Calculations on a neutral V_P center (next to 1 Al and 3 Ga) in ordered Ga0.5Al0.5P (P3m1) (calculated in a cell of 36 atoms) with r²SCAN yield an avg. 1NN radial relaxation around the defect (+ outward, − inward) of -0.155 angstrom and a largest displacement of a host atom of 0.195 angstrom.
With HSE06@PBE, we obtain for LiAgIn2S4 (C2) a calculated E_g of 2.33 eV.
Calculations on a (110)-oriented film of cupric selenide (CuSe) (approximately 8 Å thick, with Te on the outermost Se sites) with LDA yield a work function φ of 5.22 eV.
Calculations on an O_N center (next to 3 Al and 1 Ga) in Ga3AlN2P2 (P3m1) (1 out of 8) with PBEsol yield a substitutional energy of -1.50 eV.